Relaxed structures from a DFT study of Si3H8 adsorbed on Si-terminated NiSi2(111) precovered with 15.6 Si per nm²

They can include metastable forms and reference structures, such as a clean host or a free molecule. Learned potentials proposed many of the starting structures, and made any amorphous part.

A slab (H8Ni36Si93), relaxed in rev-vdW-DF2 with the first 54 atoms held:
137
Lattice="11.5344 0 0 -5.7672 9.9891 0 0 0 32.5" pbc="T T F"
Si 0 2.22 6
Si 3.845 2.22 6
Si 7.69 2.22 6
Si -1.922 5.55 6
Si 1.922 5.55 6
Si 5.767 5.55 6
Si -3.845 8.879 6
Si 0 8.879 6
Si 3.845 8.879 6
Ni 1.922 1.11 6.785
Ni 5.767 1.11 6.785
Ni 9.612 1.11 6.785
Ni 0 4.44 6.785
Ni 3.845 4.44 6.785
Ni 7.69 4.44 6.785
Ni -1.922 7.769 6.785
Ni 1.922 7.769 6.785
Ni 5.767 7.769 6.785
Si 0 0 7.57
Si 3.845 0 7.57
Si 7.69 0 7.57
Si -1.922 3.33 7.57
Si 1.922 3.33 7.57
Si 5.767 3.33 7.57
Si -3.845 6.659 7.57
Si 0 6.659 7.57
Si 3.845 6.659 7.57
Si 1.922 1.11 9.139
Si 5.767 1.11 9.139
Si 9.612 1.11 9.139
Si 0 4.44 9.139
Si 3.845 4.44 9.139
Si 7.69 4.44 9.139
Si -1.922 7.769 9.139
Si 1.922 7.769 9.139
Si 5.767 7.769 9.139
Ni 0 0 9.924
Ni 3.845 0 9.924
Ni 7.69 0 9.924
Ni -1.922 3.33 9.924
Ni 1.922 3.33 9.924
Ni 5.767 3.33 9.924
Ni -3.845 6.659 9.924
Ni 0 6.659 9.924
Ni 3.845 6.659 9.924
Si 0 2.22 10.709
Si 3.845 2.22 10.709
Si 7.69 2.22 10.709
Si -1.922 5.55 10.709
Si 1.922 5.55 10.709
Si 5.767 5.55 10.709
Si -3.845 8.879 10.709
Si 0 8.879 10.709
Si 3.845 8.879 10.709
Si -1.899 3.317 12.276
Si 1.946 3.316 12.276
Si 5.791 3.317 12.28
Si -3.822 6.646 12.278
Si 0.023 6.646 12.276
Si 3.868 6.646 12.277
Si -5.744 9.976 12.277
Si -1.899 9.975 12.28
Si 1.945 9.976 12.28
Ni 0.023 2.209 13.062
Ni 3.867 2.207 13.07
Ni 7.714 2.208 13.069
Ni -1.898 5.536 13.062
Ni 1.944 5.536 13.062
Ni 5.79 5.537 13.068
Ni -3.822 8.866 13.067
Ni 0.022 8.864 13.069
Ni 3.867 8.867 13.067
Si 1.943 1.097 13.86
Si 5.791 1.096 13.856
Si 9.638 1.097 13.861
Si 0.023 4.426 13.861
Si 3.866 4.429 13.86
Si 7.715 4.429 13.861
Si -1.901 7.753 13.861
Si 1.946 7.754 13.861
Si 5.79 7.757 13.864
Si 0.04 2.199 15.413
Si 3.884 2.198 15.423
Si 7.732 2.199 15.422
Si -1.88 5.526 15.412
Si 1.961 5.527 15.413
Si 5.807 5.528 15.42
Si -3.806 8.856 15.419
Si 0.04 8.853 15.422
Si 3.884 8.857 15.418
Ni 1.965 1.085 16.221
Ni 5.817 1.081 16.215
Ni 9.663 1.086 16.222
Ni 0.048 4.412 16.222
Ni 3.888 4.416 16.221
Ni 7.742 4.418 16.222
Ni -1.877 7.735 16.222
Ni 1.969 7.738 16.223
Ni 5.813 7.743 16.228
Si 5.813 3.308 16.948
Si -1.88 9.961 16.949
Si -1.877 3.307 16.968
Si 1.964 3.306 16.968
Si -3.804 6.636 16.973
Si 0.043 6.633 16.968
Si 3.888 6.636 16.972
Si -5.725 9.964 16.972
Si 1.97 9.963 16.959
Si 5.714 1.141 18.629
Si 9.567 1.148 18.635
Si 1.848 1.152 18.636
Si -0.057 4.474 18.631
Si 3.771 4.485 18.636
Si 7.649 4.485 18.635
Si -1.981 7.783 18.635
Si 1.867 7.791 18.636
Si 5.712 7.802 18.641
Si 3.782 0.026 19.531
Si 5.714 3.372 19.529
Si 7.646 0.027 19.559
Si 11.479 0.029 19.606
Si 1.86 3.366 19.594
Si 9.566 3.363 19.592
Si -0.051 6.684 19.593
Si 3.793 6.694 19.605
Si 7.635 6.692 19.609
H 3.8 2.251 21.914
H 7.619 2.162 22.092
H 0.079 9.023 22.073
H 6.659 4.272 22.818
H -2.215 8.743 22.823
Si 4.603 1.797 23.094
Si 6.727 2.806 23.106
Si -0.925 9.447 23.099
H 3.862 2.211 24.328
H -0.422 9.024 24.443
H 7.338 2.607 24.456

A slab (H8Ni36Si93), relaxed in rev-vdW-DF2 with the first 54 atoms held:
137
Lattice="11.5344 0 0 -5.7672 9.9891 0 0 0 32.5" pbc="T T F"
Si 0 2.22 6
Si 3.845 2.22 6
Si 7.69 2.22 6
Si -1.922 5.55 6
Si 1.922 5.55 6
Si 5.767 5.55 6
Si -3.845 8.879 6
Si 0 8.879 6
Si 3.845 8.879 6
Ni 1.922 1.11 6.785
Ni 5.767 1.11 6.785
Ni 9.612 1.11 6.785
Ni 0 4.44 6.785
Ni 3.845 4.44 6.785
Ni 7.69 4.44 6.785
Ni -1.922 7.769 6.785
Ni 1.922 7.769 6.785
Ni 5.767 7.769 6.785
Si 0 0 7.57
Si 3.845 0 7.57
Si 7.69 0 7.57
Si -1.922 3.33 7.57
Si 1.922 3.33 7.57
Si 5.767 3.33 7.57
Si -3.845 6.659 7.57
Si 0 6.659 7.57
Si 3.845 6.659 7.57
Si 1.922 1.11 9.139
Si 5.767 1.11 9.139
Si 9.612 1.11 9.139
Si 0 4.44 9.139
Si 3.845 4.44 9.139
Si 7.69 4.44 9.139
Si -1.922 7.769 9.139
Si 1.922 7.769 9.139
Si 5.767 7.769 9.139
Ni 0 0 9.924
Ni 3.845 0 9.924
Ni 7.69 0 9.924
Ni -1.922 3.33 9.924
Ni 1.922 3.33 9.924
Ni 5.767 3.33 9.924
Ni -3.845 6.659 9.924
Ni 0 6.659 9.924
Ni 3.845 6.659 9.924
Si 0 2.22 10.709
Si 3.845 2.22 10.709
Si 7.69 2.22 10.709
Si -1.922 5.55 10.709
Si 1.922 5.55 10.709
Si 5.767 5.55 10.709
Si -3.845 8.879 10.709
Si 0 8.879 10.709
Si 3.845 8.879 10.709
Si -1.899 3.316 12.279
Si 1.945 3.317 12.278
Si 5.79 3.317 12.278
Si -3.821 6.646 12.279
Si 0.023 6.646 12.28
Si 3.868 6.646 12.276
Si -5.744 9.976 12.275
Si -1.899 9.976 12.278
Si 1.946 9.976 12.276
Ni 0.021 2.205 13.066
Ni 3.867 2.207 13.067
Ni 7.713 2.205 13.066
Ni -1.9 5.537 13.072
Ni 1.945 5.538 13.068
Ni 5.79 5.538 13.067
Ni -3.824 8.866 13.066
Ni 0.025 8.867 13.066
Ni 3.868 8.867 13.06
Si 1.945 1.097 13.862
Si 5.79 1.097 13.862
Si 9.635 1.094 13.863
Si 0.025 4.424 13.858
Si 3.868 4.427 13.861
Si 7.711 4.424 13.859
Si -1.899 7.759 13.857
Si 1.949 7.758 13.861
Si 5.788 7.758 13.862
Si 0.038 2.194 15.417
Si 3.883 2.198 15.419
Si 7.73 2.194 15.417
Si -1.883 5.526 15.425
Si 1.963 5.529 15.419
Si 5.806 5.528 15.419
Si -3.808 8.857 15.417
Si 0.043 8.858 15.418
Si 3.886 8.857 15.409
Ni 1.967 1.082 16.224
Ni 5.814 1.083 16.224
Ni 9.659 1.078 16.225
Ni 0.048 4.408 16.218
Ni 3.891 4.415 16.224
Ni 7.735 4.408 16.22
Ni -1.875 7.747 16.216
Ni 1.976 7.746 16.222
Ni 5.81 7.745 16.224
Si -3.802 6.635 16.948
Si 0.047 6.635 16.946
Si -1.879 3.301 16.959
Si 1.967 3.304 16.967
Si 5.807 3.304 16.968
Si 3.888 6.635 16.974
Si -5.725 9.964 16.975
Si -1.88 9.968 16.967
Si 1.965 9.966 16.974
Si 1.863 1.14 18.637
Si 5.72 1.141 18.638
Si 9.559 1.13 18.639
Si -0.049 4.465 18.627
Si 3.793 4.481 18.637
Si 7.629 4.465 18.63
Si -1.978 7.822 18.624
Si 1.889 7.816 18.636
Si 5.694 7.816 18.64
Si -0.044 6.698 19.524
Si 7.634 6.698 19.531
Si 3.796 0.042 19.592
Si 7.641 0.034 19.613
Si 11.484 0.035 19.613
Si 1.878 3.359 19.585
Si 5.712 3.358 19.591
Si 9.562 3.355 19.56
Si 3.794 6.691 19.613
H -1.918 7.808 21.891
H -0.089 4.455 21.99
H 7.79 4.455 22
H 1.255 6.304 22.816
H 6.45 6.307 22.828
Si 0.009 5.511 23.046
Si 7.696 5.513 23.055
Si -1.914 6.863 23.055
H -1.91 7.694 24.302
H 0.111 4.826 24.372
H 7.597 4.829 24.382

A slab (H8Ni36Si93), relaxed in rev-vdW-DF2 with the first 54 atoms held:
137
Lattice="11.5344 0 0 -5.7672 9.9891 0 0 0 32.5" pbc="T T F"
Si 0 2.22 6
Si 3.845 2.22 6
Si 7.69 2.22 6
Si -1.922 5.55 6
Si 1.922 5.55 6
Si 5.767 5.55 6
Si -3.845 8.879 6
Si 0 8.879 6
Si 3.845 8.879 6
Ni 1.922 1.11 6.785
Ni 5.767 1.11 6.785
Ni 9.612 1.11 6.785
Ni 0 4.44 6.785
Ni 3.845 4.44 6.785
Ni 7.69 4.44 6.785
Ni -1.922 7.769 6.785
Ni 1.922 7.769 6.785
Ni 5.767 7.769 6.785
Si 0 0 7.57
Si 3.845 0 7.57
Si 7.69 0 7.57
Si -1.922 3.33 7.57
Si 1.922 3.33 7.57
Si 5.767 3.33 7.57
Si -3.845 6.659 7.57
Si 0 6.659 7.57
Si 3.845 6.659 7.57
Si 1.922 1.11 9.139
Si 5.767 1.11 9.139
Si 9.612 1.11 9.139
Si 0 4.44 9.139
Si 3.845 4.44 9.139
Si 7.69 4.44 9.139
Si -1.922 7.769 9.139
Si 1.922 7.769 9.139
Si 5.767 7.769 9.139
Ni 0 0 9.924
Ni 3.845 0 9.924
Ni 7.69 0 9.924
Ni -1.922 3.33 9.924
Ni 1.922 3.33 9.924
Ni 5.767 3.33 9.924
Ni -3.845 6.659 9.924
Ni 0 6.659 9.924
Ni 3.845 6.659 9.924
Si 0 2.22 10.709
Si 3.845 2.22 10.709
Si 7.69 2.22 10.709
Si -1.922 5.55 10.709
Si 1.922 5.55 10.709
Si 5.767 5.55 10.709
Si -3.845 8.879 10.709
Si 0 8.879 10.709
Si 3.845 8.879 10.709
Si -1.899 3.316 12.28
Si 1.945 3.317 12.277
Si 5.79 3.316 12.278
Si -3.822 6.646 12.278
Si 0.023 6.646 12.279
Si 3.868 6.646 12.275
Si -5.744 9.976 12.276
Si -1.9 9.976 12.277
Si 1.946 9.975 12.279
Ni 0.023 2.207 13.068
Ni 3.867 2.208 13.065
Ni 7.713 2.207 13.071
Ni -1.899 5.536 13.071
Ni 1.947 5.537 13.064
Ni 5.788 5.537 13.065
Ni -3.824 8.866 13.065
Ni 0.024 8.865 13.067
Ni 3.869 8.865 13.063
Si 1.946 1.096 13.862
Si 5.788 1.096 13.859
Si 9.636 1.094 13.859
Si 0.026 4.427 13.859
Si 3.868 4.426 13.863
Si 7.71 4.428 13.86
Si -1.901 7.758 13.86
Si 1.948 7.755 13.859
Si 5.79 7.756 13.864
Si 0.041 2.196 15.419
Si 3.883 2.199 15.416
Si 7.729 2.196 15.423
Si -1.882 5.527 15.423
Si 1.965 5.527 15.414
Si 5.805 5.528 15.416
Si -3.808 8.857 15.416
Si 0.04 8.855 15.418
Si 3.887 8.854 15.414
Ni 1.968 1.084 16.225
Ni 5.811 1.082 16.22
Ni 9.661 1.078 16.22
Ni 0.053 4.413 16.219
Ni 3.89 4.414 16.227
Ni 7.733 4.415 16.223
Ni -1.878 7.745 16.221
Ni 1.974 7.741 16.219
Ni 5.813 7.742 16.227
Si -1.877 3.304 16.945
Si 1.967 3.304 16.971
Si 5.807 3.304 16.966
Si -3.802 6.637 16.969
Si 0.045 6.638 16.957
Si 3.889 6.634 16.974
Si -5.722 9.963 16.97
Si -1.881 9.965 16.97
Si 1.964 9.963 16.96
Si 1.872 1.14 18.638
Si 5.707 1.137 18.633
Si 9.563 1.123 18.63
Si -0.035 4.475 18.629
Si 3.789 4.477 18.641
Si 7.622 4.479 18.632
Si -1.979 7.807 18.635
Si 1.885 7.794 18.631
Si 5.709 7.797 18.642
Si 9.566 3.356 19.518
Si 3.794 0.03 19.604
Si 7.636 0.022 19.569
Si 11.491 0.025 19.594
Si 1.878 3.355 19.597
Si 5.711 3.354 19.583
Si -0.044 6.697 19.56
Si 3.798 6.687 19.615
Si 7.64 6.694 19.591
H 7.636 4.357 21.851
H 9.678 1.17 22.111
H -0.087 4.443 22.128
H -1.175 6.505 22.809
H 7.41 0.913 22.944
Si 8.421 3.959 23.064
Si -1.034 5.048 23.117
Si 8.706 1.63 23.152
H 7.628 4.389 24.262
H 9.251 1.261 24.495
H -0.442 4.898 24.481

A slab (H8Ni36Si93), relaxed in rev-vdW-DF2 with the first 54 atoms held:
137
Lattice="11.5344 0 0 -5.7672 9.9891 0 0 0 32.5" pbc="T T F"
Si 0 2.22 6
Si 3.845 2.22 6
Si 7.69 2.22 6
Si -1.922 5.55 6
Si 1.922 5.55 6
Si 5.767 5.55 6
Si -3.845 8.879 6
Si 0 8.879 6
Si 3.845 8.879 6
Ni 1.922 1.11 6.785
Ni 5.767 1.11 6.785
Ni 9.612 1.11 6.785
Ni 0 4.44 6.785
Ni 3.845 4.44 6.785
Ni 7.69 4.44 6.785
Ni -1.922 7.769 6.785
Ni 1.922 7.769 6.785
Ni 5.767 7.769 6.785
Si 0 0 7.57
Si 3.845 0 7.57
Si 7.69 0 7.57
Si -1.922 3.33 7.57
Si 1.922 3.33 7.57
Si 5.767 3.33 7.57
Si -3.845 6.659 7.57
Si 0 6.659 7.57
Si 3.845 6.659 7.57
Si 1.922 1.11 9.139
Si 5.767 1.11 9.139
Si 9.612 1.11 9.139
Si 0 4.44 9.139
Si 3.845 4.44 9.139
Si 7.69 4.44 9.139
Si -1.922 7.769 9.139
Si 1.922 7.769 9.139
Si 5.767 7.769 9.139
Ni 0 0 9.924
Ni 3.845 0 9.924
Ni 7.69 0 9.924
Ni -1.922 3.33 9.924
Ni 1.922 3.33 9.924
Ni 5.767 3.33 9.924
Ni -3.845 6.659 9.924
Ni 0 6.659 9.924
Ni 3.845 6.659 9.924
Si 0 2.22 10.709
Si 3.845 2.22 10.709
Si 7.69 2.22 10.709
Si -1.922 5.55 10.709
Si 1.922 5.55 10.709
Si 5.767 5.55 10.709
Si -3.845 8.879 10.709
Si 0 8.879 10.709
Si 3.845 8.879 10.709
Si -1.899 3.316 12.28
Si 1.945 3.316 12.276
Si 5.79 3.316 12.278
Si -3.821 6.646 12.278
Si 0.024 6.646 12.279
Si 3.868 6.646 12.275
Si -5.744 9.976 12.276
Si -1.899 9.976 12.277
Si 1.946 9.975 12.279
Ni 0.023 2.207 13.068
Ni 3.866 2.208 13.065
Ni 7.713 2.206 13.071
Ni -1.899 5.536 13.071
Ni 1.947 5.536 13.064
Ni 5.789 5.537 13.065
Ni -3.824 8.866 13.065
Ni 0.024 8.865 13.067
Ni 3.868 8.865 13.064
Si 1.946 1.096 13.862
Si 5.788 1.096 13.86
Si 9.636 1.094 13.859
Si 0.026 4.426 13.859
Si 3.868 4.426 13.864
Si 7.71 4.428 13.86
Si -1.9 7.758 13.86
Si 1.948 7.754 13.859
Si 5.79 7.756 13.863
Si 0.041 2.196 15.419
Si 3.883 2.198 15.416
Si 7.729 2.196 15.423
Si -1.882 5.527 15.423
Si 1.965 5.526 15.414
Si 5.805 5.527 15.416
Si -3.807 8.857 15.416
Si 0.041 8.855 15.418
Si 3.886 8.854 15.414
Ni 1.968 1.083 16.226
Ni 5.811 1.083 16.22
Ni 9.661 1.077 16.219
Ni 0.053 4.413 16.219
Ni 3.892 4.413 16.227
Ni 7.733 4.414 16.223
Ni -1.877 7.745 16.22
Ni 1.974 7.739 16.219
Ni 5.813 7.742 16.227
Si -1.877 3.303 16.945
Si 1.968 3.304 16.97
Si 5.808 3.303 16.968
Si -3.802 6.637 16.968
Si 0.045 6.637 16.958
Si 3.889 6.634 16.974
Si -5.722 9.963 16.97
Si -1.881 9.965 16.97
Si 1.964 9.961 16.958
Si 1.871 1.139 18.638
Si 5.706 1.139 18.634
Si 9.564 1.122 18.63
Si -0.035 4.475 18.63
Si 3.791 4.476 18.642
Si 7.622 4.478 18.632
Si -1.977 7.807 18.634
Si 1.884 7.79 18.631
Si 5.708 7.798 18.641
Si 9.566 3.356 19.518
Si 3.794 0.029 19.604
Si 7.636 0.02 19.563
Si 11.491 0.025 19.596
Si 1.879 3.355 19.595
Si 5.712 3.354 19.589
Si -0.045 6.695 19.564
Si 3.798 6.686 19.616
Si 7.641 6.695 19.587
H 7.701 4.464 21.857
H 9.609 1.176 22.116
H -0.039 4.384 22.112
H 7.302 1.025 22.862
H -1.013 6.467 22.895
Si 8.624 1.67 23.13
Si 8.46 4.012 23.068
Si -0.943 4.994 23.138
H 7.686 4.467 24.268
H 9.1 1.253 24.484
H -0.344 4.756 24.487

A slab (H8Ni36Si93), relaxed in rev-vdW-DF2 with the first 54 atoms held:
137
Lattice="11.5344 0 0 -5.7672 9.9891 0 0 0 32.5" pbc="T T F"
Si 0 2.22 6
Si 3.845 2.22 6
Si 7.69 2.22 6
Si -1.922 5.55 6
Si 1.922 5.55 6
Si 5.767 5.55 6
Si -3.845 8.879 6
Si 0 8.879 6
Si 3.845 8.879 6
Ni 1.922 1.11 6.785
Ni 5.767 1.11 6.785
Ni 9.612 1.11 6.785
Ni 0 4.44 6.785
Ni 3.845 4.44 6.785
Ni 7.69 4.44 6.785
Ni -1.922 7.769 6.785
Ni 1.922 7.769 6.785
Ni 5.767 7.769 6.785
Si 0 0 7.57
Si 3.845 0 7.57
Si 7.69 0 7.57
Si -1.922 3.33 7.57
Si 1.922 3.33 7.57
Si 5.767 3.33 7.57
Si -3.845 6.659 7.57
Si 0 6.659 7.57
Si 3.845 6.659 7.57
Si 1.922 1.11 9.139
Si 5.767 1.11 9.139
Si 9.612 1.11 9.139
Si 0 4.44 9.139
Si 3.845 4.44 9.139
Si 7.69 4.44 9.139
Si -1.922 7.769 9.139
Si 1.922 7.769 9.139
Si 5.767 7.769 9.139
Ni 0 0 9.924
Ni 3.845 0 9.924
Ni 7.69 0 9.924
Ni -1.922 3.33 9.924
Ni 1.922 3.33 9.924
Ni 5.767 3.33 9.924
Ni -3.845 6.659 9.924
Ni 0 6.659 9.924
Ni 3.845 6.659 9.924
Si 0 2.22 10.709
Si 3.845 2.22 10.709
Si 7.69 2.22 10.709
Si -1.922 5.55 10.709
Si 1.922 5.55 10.709
Si 5.767 5.55 10.709
Si -3.845 8.879 10.709
Si 0 8.879 10.709
Si 3.845 8.879 10.709
Si -1.899 3.316 12.276
Si 1.946 3.316 12.278
Si 5.791 3.316 12.276
Si -3.821 6.646 12.28
Si 0.023 6.647 12.278
Si 3.869 6.646 12.278
Si -5.743 9.975 12.279
Si -1.899 9.976 12.279
Si 1.946 9.976 12.275
Ni 0.022 2.205 13.066
Ni 3.87 2.207 13.066
Ni 7.713 2.206 13.06
Ni -1.901 5.535 13.068
Ni 1.945 5.537 13.067
Ni 5.791 5.535 13.067
Ni -3.822 8.866 13.072
Ni 0.024 8.868 13.066
Ni 3.868 8.868 13.065
Si 1.947 1.1 13.859
Si 5.793 1.098 13.862
Si 9.633 1.098 13.862
Si 0.024 4.426 13.861
Si 3.868 4.426 13.862
Si 7.713 4.422 13.861
Si -1.896 7.755 13.858
Si 1.946 7.756 13.861
Si 5.788 7.754 13.857
Si 0.039 2.197 15.418
Si 3.888 2.198 15.418
Si 7.731 2.196 15.409
Si -1.883 5.524 15.419
Si 1.962 5.527 15.419
Si 5.808 5.523 15.418
Si -3.803 8.856 15.425
Si 0.043 8.859 15.417
Si 3.884 8.858 15.417
Ni 1.973 1.086 16.22
Ni 5.82 1.086 16.224
Ni 9.656 1.085 16.224
Ni 0.045 4.412 16.223
Ni 3.893 4.413 16.224
Ni 7.737 4.405 16.222
Ni -1.869 7.742 16.217
Ni 1.971 7.745 16.224
Ni 5.812 7.739 16.217
Si -3.799 6.631 16.945
Si -1.879 3.304 16.974
Si 1.966 3.308 16.968
Si 5.81 3.305 16.973
Si 0.047 6.633 16.966
Si 3.886 6.633 16.968
Si -5.723 9.965 16.95
Si -1.874 9.966 16.957
Si 1.966 9.964 16.974
Si 1.871 1.15 18.63
Si 5.727 1.147 18.639
Si 9.538 1.15 18.64
Si 7.634 4.445 18.636
Si -0.06 4.464 18.636
Si 3.796 4.465 18.638
Si -1.966 7.798 18.626
Si 1.87 7.805 18.637
Si 5.695 7.793 18.625
Si 11.475 0.03 19.535
Si 7.636 6.678 19.523
Si 3.801 0.03 19.555
Si 7.637 0.026 19.613
Si 1.872 3.363 19.591
Si 5.715 3.355 19.613
Si 9.562 3.358 19.614
Si -0.045 6.683 19.582
Si 3.786 6.681 19.594
H 5.774 7.76 21.906
H 2.024 1.004 21.978
H -1.937 7.811 21.975
H -2.886 5.731 22.8
H -0.227 1.268 22.857
Si -2.803 7.205 23.035
Si 1.08 0.57 23.056
Si 6.611 8.22 23.061
H 5.901 7.812 24.316
H 1.659 0.991 24.37
H -2.146 7.447 24.357
